First-principles data

- Au, thin film exposing the (001) face, thickness ≈ 12 Å, Ta substituted for the outermost Au: PBE work function Φ 4.86 eV
- Ge4H, two-dimensional structure, Br substitution at the outermost H sites: BLYP work function Φ 4.98 eV
- NiSe (P4/nmm), sheet, 1 layer: optB86b-vdW (remark: doubtful) work function Φ 5.06 eV
- AuCuSn2 (P-6m2), (11-20) surface plane, thickness t = 10.6 Å: r2SCAN work function Φ 4.40 eV
- InSn2 (P21), (100) surface plane, thickness t = 8.9 Å: PBE work function Φ 3.85 eV
- ordered W0.5Mo0.5Ge0.5Si1.5 (P4mm), (110) surface plane, thickness t = 9.1 Å: PBEsol work function Φ 4.38 eV
- MnSe (P63/mmc), (10-10) surface plane, thickness t = 6.5 Å: PBE (remark: not the ground state) work function Φ 4.74 eV
- CoFe (P-6m2), (11-20) surface, 8.6 Å film: LDA (remark: doubtful) work function Φ 4.82 eV
- CdSnAs2 (R-3m), (11-20) surface, 6.0 Å film: PBEsol work function Φ 4.51 eV
- full-Heusler VMn2Al, (110) surface plane, thickness t = 4.1 Å: PBEsol (remark: doubtful) work function Φ 4.62 eV
- ordered NbAs0.5P0.5 (Pmm2), (100) surface plane, thickness t = 15.2 Å: optB88-vdW work function Φ 4.82 eV
- TiMoGe2Si2 (C2), (100) surface plane, thickness t = 6.3 Å: r2SCAN work function Φ 4.39 eV